DFT-r2SCAN gives a silver-on-zinc substitution (next to 2 Pd and 10 Zn) in tetragonal PdZn$_8$ (I4/mmm, tetragonal) (1 of 24 replaced) a density of states within about 0.4 eV of the Fermi energy of 0.228 states/eV per atom. DFT (LDA) predicts that a neutral F vacancy (site 2 of 8) in CaZn3F8 (Cm) (36-atom cell, from the pure elements) (remark: doubtful: it includes the strain energy of another functional's geometry) has an E$_f$ of 5.70 eV. DFT-PBEsol predicts that HgS (Pmn21) has a median optical excitation energy of 3.336 eV. DFT-r2SCAN predicts that Ca6SnO8 (Fm-3m) has a unit-cell parameter a of 9.549 angstrom. vdW-DF3-opt2 gives the monoclinic Ca$_5$ZnO$_6$(010) surface (C2/m, monoclinic) (film thickness 5.0 Å) an E$_{vac}$ − E$_{CBM}$ of 2.38 eV. DFT-HSE06 gives the tetragonal Mg$_2$Ag$_2$In(100) surface (P4/mbm, tetragonal) (film thickness 3.8 Å) a work function Φ of 3.84 eV. mBEEF predicts that neutral antisite molybdenum on the niobium sublattice (site 2 of 4) in tetragonal Nb$_7$Mo (P4/mmm, tetragonal) (supercell of 32 atoms, under niobium-rich conditions) (remark: doubtful: it includes the strain energy of another functional's geometry) has an E$_f$ of 0.11 eV. DFT-r2SCAN gives the rhombohedral MgYPd$_4$Sn$_2$(10$\bar{1}$0) surface (R$\bar{3}$m, rhombohedral) (film thickness 5.3 Å) a work function Φ of 3.84 eV. HSE12 predicts that the monoclinic La$_4$N$_2$O$_3$(010) surface (C2/m, monoclinic) (film thickness 5.5 Å) has a theoretical min. direct gap of 2.098 eV. DFT (LDA) gives a boron-on-aluminum substitution in trigonal ordered In$_{0.875}$Al$_{0.125}$As$_{0.375}$Sb$_{0.625}$ (P3m1, trigonal) (1 of 4 replaced) (remark: doubtful: it includes the strain energy of another functional's geometry) an energy of substitution of 3.30 eV. SevenNet-0 (machine-learned potential) predicts that the orthorhombic SrLa$_7$(010) surface (Immm, orthorhombic) (film thickness 11.4 Å) has a surface energy of 0.30 J/m^2. DFT-PBEsol predicts that Zn substituting for Al in Ca2AlO4 (I4/mmm) (1 in 5) has an energy of substitution of 6.42 eV. vdW-DF-cx gives rhombohedral Ba$_2$Mg$_{17}$ (R$\bar{3}$m, rhombohedral) a density of states within about 0.4 eV of the Fermi energy of 0.497 states/eV per atom. SCAN+rVV10 gives a silicon-on-carbon substitution (site 2 of 3) in monoclinic Zr$_7$C$_3$N$_4$ (Cm, monoclinic) (1 of 9 replaced) (remark: doubtful: it includes the strain energy of another functional's geometry) an energy of substitution of 3.59 eV. DFT-r2SCAN gives a zinc-on-indium substitution (site 6 of 7) in monoclinic In$_7$P$_5$Sb$_2$ (Cm, monoclinic) (1 of 21 replaced) (remark: doubtful) a net magnetic moment of the simulation cell (spin only) of 0.110 μ_B and a max. atomic spin moment m$_s$ of 0.017 μ_B. DFT-HSE06 gives a barium-on-yttrium substitution in rhombohedral Y$_2$C$_3$N$_6$ (R$\bar{3}$c, rhombohedral) (1 of 8 replaced) a theoretical max. energy gap near E$_F$ of 4.487 eV, a theoretical HOMO-LUMO energy gap ΔE$_{HL}$ of 0.186 eV, a net magnetic moment of the simulation cell (spin only) of 1 μ_B and a max. atomic spin moment m$_s$ of 0.089 μ_B.